Calculated properties

crystal, space group, method, result
RbGaBr2Cl, P-1, PET-OMat-S (machine-learned potential), isotropic shear modulus μ (Hill approximation) 2.00 GPa; VRH Young's modulus 5.34 GPa; highest Gamma-point phonon wavenumber of the calculated cell 327.2 cm-1; alloy formation enthalpy from the C2/m parent compounds RbGaCl3 and RbGaBr3 -1.140 meV/atom; Poisson's ratio (Voigt–Reuss–Hill average) 0.335; polycrystalline longitudinal sound velocity 1.635 km s⁻¹
CdHgTe2, I-42d, r2SCAN, isotropic shear modulus μ (Hill approximation) 13.91 GPa; VRH Young's modulus 37.44 GPa; elastic stiffness c11 51.18 GPa; elastic stiffness c12 34.87 GPa; elastic stiffness c13 34.93 GPa
TiP2O6F2, P-3, LDA, isotropic shear modulus μ (Hill approximation) 30.24 GPa; VRH Young's modulus 73.78 GPa; elastic stiffness c11 109.8 GPa; elastic stiffness c12 -8.49 GPa; elastic stiffness c13 34.97 GPa
NbNiCo4, F-43m, PET-OMat-S (machine-learned potential), isotropic shear modulus μ (Hill approximation) 75.45 GPa; VRH Young's modulus 199.3 GPa; elastic stiffness c11 275.0 GPa; elastic stiffness c12 140.4 GPa; elastic stiffness c44 81.45 GPa; Poisson's ratio (Voigt–Reuss–Hill average) 0.321